Computed values

compound & case & functional & remark & result \\
\hline
InGaZnO₄ (amorphous, low density, 5.24 g/cm³) & O atom (neighbours Ga at 1.91 Å (which has 3 O), Zn at 1.92 Å (4 O), Zn at 1.94 Å (3 O), Zn at 2.09 Å (4 O); 2.81 Å from the defect) at an O vacancy (charge +1; the missing O was bonded to 1 In, 1 Ga and 1 Zn; nearest metals Ga at 1.6 Å, Zn at 2.4 Å, In at 3.3 Å, Zn at 3.3 Å and Zn at 3.4 Å) & LAK on r2SCAN geometries & not checked against measurements; a learned potential made the glass; this form is never the stable one in HSE06 & isotropic ¹⁷O hyperfine coupling -67.8 MHz; principal ¹⁷O hyperfine value (smallest in size) -55.8 MHz; principal ¹⁷O hyperfine value (middle in size) -56.0 MHz; principal ¹⁷O hyperfine value (largest in size) -91.6 MHz \\
non-crystalline In-Zn oxide of metal composition In:Zn = 1:2 & In atom (neighbours O at 2.06, 2.09, 2.10, 2.10 and 2.32 Å; nearest metal Zn at 2.85 Å; 2.62 Å from the defect) at interstitial H (charge 0; as H on metal; nearest metals Zn at 2.2 Å, In at 2.5 Å, In at 2.6 Å, In at 2.9 Å and Zn at 3.0 Å) & LAK on r2SCAN geometries & a learned potential made the glass; the structure isn't a minimum in HSE06; the isotropic part lacks core polarization; this form is never the stable one in HSE06 & isotropic ¹¹⁵In hyperfine coupling -74.5 MHz; principal ¹¹⁵In hyperfine value (smallest in size) -73.1 MHz; principal ¹¹⁵In hyperfine value (middle in size) -74.5 MHz; principal ¹¹⁵In hyperfine value (largest in size) -76.0 MHz \\
amorphous Al2O3 with 7.2 OH per nm², carrying the product of Mo(cht)(CO)3 → Mo(cht)(CO)2* + CO & H2 adsorbed, in-plane cell area 1.11 nm² & transition-state theory on ωB97M-V//r2SCAN+rVV10 & not checked against measurements; one patch of a glass that a learned potential made; the slab has a lower form & Arrhenius activation energy of molecular desorption (250 °C) 0.06 eV; log10 of the rate constant of molecular desorption in s⁻¹ (150 °C) 12.5; log10 of the rate constant of molecular desorption in s⁻¹ (250 °C) 12.7; log10 of the rate constant of molecular desorption in s⁻¹ (350 °C) 12.8; log10 of the rate constant of molecular desorption in s⁻¹ (450 °C) 12.8 \\
F interstitial in amorphous In-Zn-O (In:Zn = 5:1) & fluoride site at q = -1, F–In bond lengths 2.21, 2.32 and 2.36 Å, E_F at the CBM, referenced to ½F₂ & HISS & a learned potential made the glass; not checked against measurements; one site in one model & formation energy (charge -1) -3.63 eV \\
gas-phase reaction AlH2(MeCp) → AlH3 + cyclo[C(CH2)CHCHCHCH] & - & ωB97M-V//PBE0-D3(BJ) & this method missed its lab check on main-group barriers; the saddle lies below the separated products; a bond opens before this saddle, over an unknown barrier & activation enthalpy at 298 K (one step) 199.6 kJ/mol \\
reaction WH2Cp2* + H* → WHCp2* + H2* on W(110) & - & harmonic transition-state theory on r2SCAN+rVV10//rev-vdW-DF2 & the same calculation in rev-vdW-DF2 missed its lab check on barriers; the barrier may be far too high, as the path may not begin at the reactant's lowest pose & log10 of the forward rate constant in s⁻¹ (200 °C, per site at unit coverages) -47.8; log10 of the forward rate constant in s⁻¹ (300 °C, per site at unit coverages) -36.8; log10 of the forward rate constant in s⁻¹ (400 °C, per site at unit coverages) -29.0; log10 of the backward rate constant in s⁻¹ (300 °C, per site at unit coverages) -30.0 \\
AlN in the NaCl (B1) structure containing 4.17% lutetium on the metal sites & unstressed, disorder represented by a single Al₄₆Lu₂N₄₈ quasirandom cell & r2SCAN+rVV10 & - & mean Bader charge of Al 2.54 e; mean Bader charge of Lu 1.94 e; mean Bader charge of N -2.52 e \\
non-crystalline In-Zn oxide of metal composition In:Zn = 1:3 & O atom (neighbours Zn at 1.95 Å (which has 4 O), Zn at 1.99 Å (4 O), Zn at 2.00 Å (4 O), Zn at 2.02 Å (4 O); 2.69 Å from the defect) at interstitial H (charge 0; as H on metal; nearest metals Zn at 1.7 Å, Zn at 2.1 Å, Zn at 2.5 Å, Zn at 2.8 Å and Zn at 3.1 Å) & r²SCAN & a learned potential made the glass; the structure isn't a minimum in HSE06; this form is never the stable one in HSE06 & isotropic ¹⁷O hyperfine coupling -22.0 MHz; principal ¹⁷O hyperfine value (smallest in size) -7.5 MHz; principal ¹⁷O hyperfine value (middle in size) -7.6 MHz; principal ¹⁷O hyperfine value (largest in size) -50.9 MHz \\